First-principles data

Calculations on a Si dangling bond backed by two O and one Si near the SiO2/Si(001) interface (model 2) (0.9 Å into the amorphous SiO2 from interface 1, total charge -1, reaction: Si-H → bare Si + H in a nearby bond) with HSE06 (remark: one path at one site in one model; the bonds that change differ from those named; this method missed its lab check) yield an energy of the final state relative to the neutral passivated site alone and an electron at the conduction edge of Si of 2.81 eV.